Simulation summary

Q: What does TASK give for Ga_Si close to the interface of the a-SiO2/a-InGaZnO4 heterostructure, model no. 2 (interface 1, depth 0.6 Å into a-SiO2, 4 oxygen neighbors) (remark: one site in one model; one charge is only metastable; the same calculation in HSE06 missed its lab check)?
A: The transition level above valence band of amorphous InGaZnO4 (0/-1) is -0.10 eV.

Q: What does HSE06 give for V_O with 2 N substituting for 2 adjacent O, near the amorphous Al2O3/amorphous InGaZnO4 interface (6.4 angstroms inside the InGaZnO4 (amorphous) from interface 1) (remark: one site in one model; a nearby site is lower; a lower state of another sort isn't counted; includes a wider rearrangement of the stack; an unsure charge correction; this method missed its lab check)?
A: The transition level above valence band of amorphous InGaZnO4 (+6/+5) is 1.22 eV.